formula & space group & case & theory & average distance from Cl to its 2 nearest neighbors [Å] \\
\hline
InCrFBrCl & Pmmm & 1 + 1 superlattice & DFT (r2SCAN) & 2.592 \\